Computed values

compound, symmetry, theory, remark, CBM effective mass [mₑ]
Sc2SSe2, P-6m2, rSCAN, doubtful, 1.03